DFT results

crystal & symmetry & system & method & result \\
\hline
hexagonal BaAg$_{2}$Ge$_{3}$ & #191 & - & PBEsol & lowest optical phonon at the zone centre (negative if imaginary) -34.69 cm⁻¹ \\
beta-hafnium molybdate & - & biaxially strained by +2% in the (001) plane & HSE06 & lowest optical phonon at the zone centre (negative if imaginary) 64.18 cm⁻¹ \\
delafossite AgInO2 & R-3m & +2.4% uniaxial strain along [1-100], other dimensions held & PBEsol & lowest optical phonon at the zone centre (negative if imaginary) 84.71 cm⁻¹ \\
monoclinic In$_{2}$Al$_{2}$N$_{3}$P & #8 & - & PET-OMat-S+D3(BJ) (machine-learned potential) & lowest optical phonon at the zone centre (negative if imaginary) 83.67 cm⁻¹ \\
SrO2 & Immm & - & PBEsol & lowest optical phonon at the zone centre (negative if imaginary) 182.2 cm⁻¹ \\
tetragonal CaPdAl$_{6}$ & #123 & -2.4% equibiaxial strain in (001), other strain components zero & HSE06 & lowest optical phonon at the zone centre (negative if imaginary) 121.6 cm⁻¹ \\
tetragonal MgTiGa$_{2}$ & #123 & +0.8% strain applied along the [001] axis & HSE06 & lowest optical phonon at the zone centre (negative if imaginary) 152.1 cm⁻¹ \\
rhombohedral Y$_{2}$CBr$_{2}$ & #166 & - & r²SCAN+D3(BJ) & lowest optical phonon at the zone centre (negative if imaginary) 79.54 cm⁻¹ \\
KOsF6 & R-3m & - & r²SCAN & lowest optical phonon at the zone centre (negative if imaginary) -46.87 cm⁻¹ \\
trigonal IrSF & #156 & - & r²SCAN+D3(BJ) & lowest optical phonon at the zone centre (negative if imaginary) 246.8 cm⁻¹ \\
monoclinic Ta$_{2}$NbRu$_{6}$Pt$_{3}$ & #12 & - & r²SCAN & lowest optical phonon at the zone centre (negative if imaginary) 94.28 cm⁻¹ \\
trigonal Ga$_{5}$AlN$_{6}$ & #156 & - & PBEsol & lowest optical phonon at the zone centre (negative if imaginary) 75.90 cm⁻¹; mean electronic relative permittivity 5.721; long-wavelength refractive index (mean over directions) 2.392; birefringence (extraordinary less ordinary index) -0.006 \\